DFT-r2SCAN gives a (001) slab of tetragonal Fe$_{4}$CoSiB$_{2}$ in I4/mcm, no. 140 a workfunction of 4.59 eV. DFT-r2SCAN predicts that a (102) slab of tetragonal OsPdAl$_{2}$ in P4/mmm, no. 123 has a workfunction of 4.90 eV. DFT-r2SCAN predicts that a (101) slab of orthorhombic Y$_{2}$Ir$_{3}$Si$_{5}$ in Ibam, no. 72 has a workfunction of 4.27 eV. DFT-r2SCAN predicts that a (111) slab of tetragonal LaPd$_{2}$GaSi in P4/nmm, no. 129 has a workfunction of 3.78 eV. r2SCAN+rVV10 predicts that a (20$\bar{2}$1) slab of NiAs-type VP has a workfunction of 4.86 eV. r2SCAN+rVV10 gives the (0001) surface of U2C2Se in P-3m1 a workfunction of 4.79 eV. DFT-r2SCAN predicts that a (01$\bar{1}$2) slab of rhombohedral Ta$_{5}$Ni$_{8}$ in R$\bar{3}$m, no. 166 (nonmagnetic calculation) has a workfunction of 4.62 eV. r2SCAN+rVV10 gives a (210) slab of A15 Ta$_{3}$Au in Pm$\bar{3}$n, no. 223 a workfunction of 4.48 eV.